DFT results

Q: What does WC give for PtAu (P-6m2)?
A: The density of states within about 0.2 eV of the Fermi energy is 0.551 states/eV per atom and the mean Fermi velocity ⟨vF⟩ is 6.647 10⁵ m/s.

Task: estimate the PET-OMAD-S (machine-learned potential) result for ordered Ga₀.₇₅Al₀.₂₅Bi (R3m) (remark: without LO-TO splitting).
Answer: highest phonon wavenumber at q = 0 (without LO–TO splitting) 277 cm⁻¹

Q: What does r2SCAN give for CdIn₂Te₄ (Fmm2)?
A: The relative energy E_rel (reference: I4̄ ordering) is 3.677 meV per atom.

Q: What does rev-vdW-DF2 give for ZrS2 (Pca21) (-1.5% uniaxial strain along [100])?
A: The electron band mass is 0.84 m_0.